Simulation summary

crystal	space group	system	method	remark	static dielectric constant	measured
CsMgAs	#12	-	r²SCAN	doubtful	9.9	-
Au2SbAsS4	#1	under biaxial strain of -1% in the (010) plane	PBEsol	doubtful	21.0	-
K2Li2SeTe	#99	uniaxial strain ∥ [110]: -2.4%	LDA	-	8.1	-
Ba4P2ClBr	#10	-	r2SCAN+D4	-	13.8	-
CsKAgAs	#40	-	r²SCAN	-	11.9	-
NaAlSbH	#160	-	PBEsol	-	16.1	-
magnesium aluminate spinel	-	uniaxial strain ∥ [111]: +2.4%	r²SCAN	-	8.2	unstrained MgAl2O4 (spinel, Fd-3m): static permittivity = 8.2 (ceramic, at 1 MHz)
CdAlSiN3	#4	-	PBEsol	-	10.7	-
Sr2Sc2O5	#12	pressure: 10 GPa	r²SCAN	-	13.3	-
SrPdH6	#166	-2.25% axial strain along [0001] at fixed cross-section	r²SCAN	-	12.3	-
SrCaPb2TeSe2S	#6	-	PBEsol	-	28.4	-
K2PtSe2	#71	shear strain of +2.25% between the [100] and [010] directions	r²SCAN	-	9.1	-
Sc4InN5	Immm	-	PBEsol	doubtful	46.9	-
beta-yttrium disilicate	-	(100) in-plane biaxial strain of +1.5%, no out-of-plane cell relaxation	PBEsol	-	9.5	-
LaIrH6	R-3m	-	r2SCAN+D3(BJ)	-	24.8	-
GaPSSe3	#1	under biaxial strain of +1% in the (001) plane	r²SCAN	-	8.7	-
ordered Al0.5Ga0.5N	#160	under biaxial strain of +1.6% in the (0001) plane	r²SCAN	-	9.2	-
K2Li2ThO4	#12	under biaxial strain of -1.5% in the (001) plane	PBEsol	-	9.9	-
Mg2Zn3SSe4	#160	-	PBEsol	-	8.9	-
InGaZnO4	R3m	+0.75% uniaxial strain along [1-100]	PBEsol	doubtful	11.6	-
NbCoSi	#216	uniaxial strain ∥ [111]: +1.5%	PBEsol	doubtful	33.6	-
Lu2CrO6	#121	-	r²SCAN	-	12.2	-
Li2ZnGeS4	#121	fixed Li2ZnGeSe4 cell	PBEsol	-	9.6	-
LiLa2CuO2S2	#115	under biaxial strain of -0.8% in the (100) plane	r²SCAN	-	17.9	-